First-principles data

Task: estimate the DFT-PBEsol result for AlIn2Te2S2 in Cm (remark: without LO-TO splitting).
Answer: top zone-centre optical mode 305 cm⁻¹